Simulation summary

compound	space group	system	functional	remark	result	experimental value
Ga3N2As	P3m1	-	DFT-HSE06	-	density of electronic states g(E) within roughly 0.4 eV on either side of the Fermi level 0.061 states/eV per atom	-
C15b MgYNi4	-	neutral nickel-on-yttrium antisite defect (Ni_Y), 24 atoms per supercell	DFT-HSE06	-	density of electronic states g(E) within roughly 0.4 eV on either side of the Fermi level 0.678 states/eV per atom	-
PtNiGe2	P2_1/m	-	PET-OMat-S (machine-learned potential)	-	ΔE_f -0.38 eV atom⁻¹	-
Ge2N2O	Cmc2_1	gold-on-germanium substitution (Au_Ge), substitution level 1/12	DFT-r2SCAN	-	lattice parameter a 9.389 angstrom; cell length b 5.795 angstrom; unit-cell edge length c 5.141 angstrom; doped-site bond distance d_avg, averaged over the 4 nearest neighbours 2.055 angstrom; ΔV/V (per-atom volumes) 1.160 %	-
Mg3ZnAl	C2/m	(001) surface, 8.3 Å film	DFT (LDA)	-	density of electronic states g(E) within roughly 0.2 eV on either side of the Fermi level 0.388 states/eV per atom	-
(11-20)-oriented indium bismuthide surface	P-6m2	5.1 Å thick	AM05	-	work function Φ 3.44 eV	-
(0 0 1)-oriented pyrite-type rhodium dioxide surface	-	14.4 Å thick	DFT-PBEsol	-	work function Φ 5.68 eV	-
(0 0 1)-oriented Hf2Ni3Cu4 surface	C2/m	12.0 Å thick	vdW-DF-C09	-	work function Φ 4.72 eV	-
Ta2NbWC4	R3m	-	PET-OMAD-S (machine-learned potential)	-	elastic stiffness constant C44 193.2 GPa; ν_H 0.294; longitudinal sound velocity v_l (polycrystalline) 6.203 km s⁻¹; polycrystalline shear wave velocity 3.350 km s⁻¹; elastic-constant Debye temperature T_D 503.7 K	-
(10-10)-oriented TiNb2Ru3 surface	P-3m1	11.4 Å thick	DFT-HSE06	-	work function Φ 3.82 eV	-
Sc3Cu2Zn	P4/mmm	aluminum-on-zinc substitution (Al_Zn), substitution level 1/4	DFT-r2SCAN	-	density of electronic states g(E) within roughly 0.4 eV on either side of the Fermi level 0.703 states/eV per atom	-
(0 0 1)-oriented uranium antimonide surface	Fm-3m	15.2 Å thick	DFT-PBEsol	-	average distance from each atom to its closest neighbor 3.000 angstrom; distance between the top and bottom atomic planes of the slab 12.62 angstrom; shortest interatomic distance d_min 2.933 angstrom	-
wurtzite-stannite copper zinc tin sulfide	-	vanadium-on-tin substitution, substitution level 1/4	DFT-PBEsol	-	calculated gap between the highest occupied and lowest unoccupied levels 0.066 eV	-
MgSc4In3	Pmma	neutral scandium vacancy defect (Vac_Sc) (site 1 of 2), 32-atom supercell, elemental reference states	r2SCAN+D3(BJ)-ATM+SOC	doubtful: it includes the strain energy of another functional's geometry	E_form 1.73 eV	-
TiCoSi	P-62m	iron-on-cobalt substitution (Fe_Co), substitution level 1/9	DFT-HSE06	-	substitutional energy 0.98 eV	-
Lu4SeS3	Pm-3m	-	r2SCAN+D4+SOC	doubtful: it includes the strain energy of another functional's geometry	excess enthalpy over a mechanical mixture of Fm-3m LuS and Fm-3m LuSe 22.60 meV atom⁻¹	-
(10-10)-oriented CoPt2Cu surface	R-3m	7.8 Å thick	PET-OMat-S (machine-learned potential)	-	E_surf 1.95 J/m²	-
Zn6S5Se	C222	-	N12	-	calculated widest band gap in the vicinity of the Fermi level 2.188 eV; calculated gap between the highest occupied and lowest unoccupied levels 2.188 eV	-
(0 0 1)-oriented Co2SnGe surface	P2_1/c	13.4 Å thick	DFT-PBEsol	-	average distance from each atom to its closest neighbor 2.369 angstrom; distance between the top and bottom atomic planes of the slab 13.25 angstrom; shortest interatomic distance d_min 2.290 angstrom	-
Zr3WN6	Cmc2_1	niobium-on-tungsten substitution (Nb_W), substitution level 1/4	PET-OMAD-S (machine-learned potential)	-	substitutional energy -0.35 eV	-
calcium nickel nitride	P4_2/mmc	carbon-on-nitrogen substitution (C_N), substitution level 1/8	PET-MAD-S 1.6 (machine-learned potential)	-	substitutional energy 1.99 eV	-
Hf7CrZn4N4	Cm	-	DFT-r2SCAN	-	atomic volume 15.0 Å3/atom	-
scandium tantalate	P2/m	neutral scandium vacancy defect (Vac_Sc), 24-atom supercell, elemental reference states	HSE06+D3(BJ)	doubtful: it includes the strain energy of another functional's geometry	E_form 15.50 eV	-
CrVO4-type PVO4	Cmcm	neutral phosphorus-on-vanadium antisite defect (P_V), 36-atom supercell, elemental reference states	DFT-HSE06	not the ground state; doubtful: it includes the strain energy of another functional's geometry	E_form 6.49 eV	-
BaZnIn4	P2_1/m	europium-on-barium substitution (Eu_Ba), substitution level 1/4	DFT-HSE06	-	substitutional energy 0.11 eV	-
(1 0 0)-oriented Pd7AlGe2 surface	I4/mmm	6.0 Å thick	PET-MAD-S 1.6 (machine-learned potential)	-	E_surf 1.46 J/m²	-
NaPrS2	R-3m	(11-20) surface, 8.1 Å film	DFT-PBEsol	-	density of electronic states g(E) within roughly 0.2 eV on either side of the Fermi level 1.609 states/eV per atom; spin polarization near the Fermi level 100 %; highest spin magnetic moment among all atomic sites 1.994 Bohr magnetons	-
Al4PAs2Sb	I-42m	-	DFT-PBEsol	-	polycrystalline shear wave velocity 3.234 km s⁻¹; elastic-constant Debye temperature T_D 373.5 K	-
Ag6CdHg2Sn3S6Se6	P1	-	DFT-HSE06	-	average nearest-neighbor distance around Cd (CN = 4) 2.620 angstrom	-
MnGa2O4	I-4	-	DFT-HSE06	-	calculated widest band gap in the vicinity of the Fermi level 2.683 eV; calculated gap between the highest occupied and lowest unoccupied levels 2.683 eV; highest spin magnetic moment among all atomic sites 4.302 Bohr magnetons	MnGa2O4 (spinel, Fd-3m): ordered moment = 3.6 μB (for Mn, Mn2+ on tetrahedral A sites, neutron diffraction)
(0001)-oriented SnGe surface	P6_3/mmc	H-terminated 21.2 Å slab	TM	-	density of electronic states g(E) within roughly 0.2 eV on either side of the Fermi level 0.022 states/eV per atom	-
(1 1 1)-oriented Y6In2C surface	Fm-3m	5.6 Å thick	optB88-vdW	-	density of electronic states g(E) within roughly 0.2 eV on either side of the Fermi level 1.382 states/eV per atom	-